{"formula": "gas-phase protonolysis TS for GeH2F2 + HF → GeHF3 + H2", "case": "singlet path", "xc": "ωB97X-D3(BJ)", "magnitude of the imaginary frequency [cm-1]": 1149, "Ge-H distance (additional bond between the two reactants) [Å]": 1.86, "Ge-H Mayer bond order (additional bond between the two reactants)": 0.19, "total Hirshfeld charge on the first reactant's atoms [e]": 0.10}
{"formula": "diamond-cubic Ge", "case": "niobium at a substitutional site, at the measured lattice, charge -1, spin 1, about Td symmetry, nucleus: Nb with 4 Ge at 2.53 Å, part of the defect and with the most spin", "xc": "DFT-HSE06", "remark": "transition-metal guests' couplings missed their lab check; much of the isotropic part may be the PAW potential's error; the PAW potential put a test molecule's isotropic part far off; the orbital term is left out, and may be large", "isotropic ⁹³Nb hyperfine coupling a [MHz]": -48.6}
{"formula": "sapphire (Al2O3)", "case": "complex of a calcium dopant on an aluminum site and a germanium dopant on an aluminum site, charge 0, atom: Ca with 6 O at 2.07 to 2.33 Å, part of the defect", "xc": "DFT-r2SCAN", "Bader charge of Ca (ground state) [e]": 1.50}
{"formula": "neodymium-doped ZrO2, antipolar orthorhombic phase (Pbca), 6.25% of cation sites doped, 1.56% of oxygen sites vacant as compensation", "case": "clamped to the polar phase's (001) plane at 0% biaxial strain, in its own lowest orientation, one quasi-random Zr30Nd2O63 cell", "xc": "DFT-r2SCAN", "remark": "not checked against measurements", "energy relative to the polar Pca21 film [meV per formula unit]": -1.9}
{"formula": "α-quartz SiO2", "sg": "P3221", "case": "F on O's site next to interstitial H, net spin 1 μB at charge +1 and 0 μB at charge 0", "xc": "HISS", "remark": "one charge is never the lowest (negative U); one vibration describes it poorly; from an extrapolated curve; such values missed their lab check", "Huang Rhys factor (charge +1, from the geometry of charge 0)": 44}
{"formula": "single P-for-N substitution in a free-standing monolayer of beta-ZrNCl", "xc": "rev-vdW-DF2", "remark": "not checked against measurements", "formation energy when neutral (from black P and N2 gas) [eV]": 4.07}
{"formula": "N_O with added H near the a-Al2O3/a-InGaZn4O7 interface", "case": "0.3 Å into the amorphous Al2O3 from interface 1", "xc": "DFT-r2SCAN", "remark": "one site in one model; not checked against measurements", "binding energy (positive if bound) relative to a free H atom (charge +1 before and after) [eV]": 4.42, "binding energy (positive if bound) relative to a free H atom (charge -1 before and after) [eV]": 0.17, "binding energy (positive if bound) relative to a free H atom (Fermi level at the VBM of amorphous InGaZn4O7) [eV]": 4.42, "binding energy (positive if bound) relative to a free H atom (Fermi level at mid-gap of amorphous InGaZn4O7) [eV]": 4.23, "binding energy (positive if bound) relative to a free H atom (Fermi level at the CBM of amorphous InGaZn4O7) [eV]": 3.57}
{"formula": "reactant complex (RC) of the protolysis AlCl2F(g) + HCl(g) → AlCl3(g) + HF(g)", "case": "singlet", "xc": "PW6B95-D3(BJ)//ωB97X-D3(BJ)", "remark": "not checked against measurements", "enthalpy at 298 K relative to the separated reactants [kJ/mol]": -40.8}
{"formula": "V_O carrying 2 extra F atoms near the Al2O3/Al0.25Ga0.75N(0001) heterointerface", "case": "0.8 Å into the amorphous Al2O3 from interface 1, the Ga face, (0001), of Al0.25Ga0.75N against Al2O3", "xc": "HISS", "remark": "one site in one model; a nearby site is lower; a lower state of another sort isn't counted; a lower structure may be missing; not checked against measurements", "passivation reaction energy (negative if exothermic) exchanging atoms with F2 molecules (Fermi level at mid-gap of Al0.25Ga0.75N) [eV]": -8.00, "passivation reaction energy (negative if exothermic) from 2 HF, releasing H2 (Fermi level at mid-gap of Al0.25Ga0.75N) [eV]": -1.92}
{"formula": "a-In–Ga–Zn–O with cation ratio In:Ga:Zn = 3:1:1", "case": "O atom (neighbours Ga at 1.87 Å (which has 4 O), In at 2.09 Å (5 O), In at 2.16 Å (5 O)), defect-free, quenched sample 6, 1 eV broadening, energy scale calibrated to ZnO's measured peak", "xc": "LAK with a full core hole on r2SCAN geometries", "remark": "not checked against measurements; a learned potential made the glass", "peak cross-section of the O K-edge absorption (1st of 4 peaks) [Mb]": 1.04, "peak cross-section of the O K-edge absorption (2nd of 4 peaks) [Mb]": 0.88, "peak cross-section of the O K-edge absorption (3rd of 4 peaks) [Mb]": 0.48, "peak cross-section of the O K-edge absorption (4th of 4 peaks) [Mb]": 0.43}
{"formula": "ZnO (P63mc) with Br on 1.39% of the O sites (5.9×10²⁰ cm⁻³)", "case": "periodic array of neutral dopants, at the undoped r2SCAN lattice", "xc": "DFT-r2SCAN", "remark": "not checked against measurements", "mean linear lattice strain if the cell were freed [%]": 0.370, "lattice strain along c if the cell were freed [%]": 0.448, "lattice strain perpendicular to c if the cell were freed [%]": 0.330, "linear lattice strain per dopant density [Å³]": 6.29, "calculated change in the band gap from the dopants' lattice strain alone [eV]": -0.018}
{"formula": "OsHfGe", "sg": "#189", "xc": "r2SCAN+SOC", "remark": "not checked against measurements; the lattice has imaginary phonons at 295 K in one or more functionals", "product ρλ of resistivity and mean free path (constant mean free path, along a) [×10⁻¹⁶ Ω m²]": 41.3, "product ρλ of resistivity and mean free path (constant mean free path, along c) [×10⁻¹⁶ Ω m²]": 7.30, "product ρλ of resistivity and mean free path (constant mean free path, averaged over directions) [×10⁻¹⁶ Ω m²]": 16.2}
{"formula": "a-InZnO (In:Zn = 1:2)", "case": "Zn atom (bonded to 4 O at 1.96 to 2.05 Å), defect-free, quenched sample 4", "xc": "HSE06 on r2SCAN geometries", "remark": "such values missed their lab check; a learned potential made the glass", "quadrupole coupling C_Q of ⁶⁷Zn [MHz]": 17.3}
{"formula": "Al(CH3)2Cl* → Al(CH3)Cl* + CH3* step on a mixed Al/Ni-terminated NiAl(110) slab carrying 7.5 co-adsorbed CH3 per nm² beforehand", "case": "0.94 nm² cell", "xc": "RPBE//rev-vdW-DF2", "remark": "the layer has a lower arrangement that the search missed; the barrier may be far too high, as the path may not begin at the reactant's lowest pose; the saddle has no imaginary mode on a rigid slab; the layer rearranges into a higher form than its reference, and a lower one may exist", "energy of the transition state relative to the gas-phase reactant [eV]": 2.46}
{"formula": "GaP", "sg": "#186", "case": "wurtzite structure, in tension along [0001], other stresses relaxed", "xc": "RPBE", "true tensile stress (at 1% tensile strain) [GPa]": 1.54, "true tensile stress (at 2.5% tensile strain) [GPa]": 3.69, "true tensile stress (at 5% tensile strain) [GPa]": 6.86, "true tensile stress (at 7.5% tensile strain) [GPa]": 9.48, "true tensile stress (at 10% tensile strain) [GPa]": 11.4, "true tensile stress (at 12.5% tensile strain) [GPa]": 12.4}
{"formula": "zero-bias MIM junction of FE Hf0.5Zr0.5O2(001) (Pca2_1) with W(110) on both sides", "case": "8 cation planes thick, ordered alloy, bcc W strained to fit the film, abrupt single-domain model, polarization counted from cubic fluorite, with Mo in place of the metal of the electrode's first plane at its top interface, polarized toward the top interface", "xc": "RPBE on r2SCAN+rVV10 geometries", "remark": "not checked against measurements", "out-of-plane electric field in the film (negative if it opposes the polarization) [MV/cm]": 0.6}